- (110)-oriented BeTe₂Zn surface (I4̄2d), slab: large: the study of adsorption in HSE06 (starting from r2SCAN+rVV10's structures) ΔE_ads(N₂) at the HSE06 level -0.15 eV, ΔE_ads(H₂O) at the HSE06 level -1.01 eV, ΔEad(N₂) − ΔEad(H₂O) from hybrid DFT (HSE06) 0.85 eV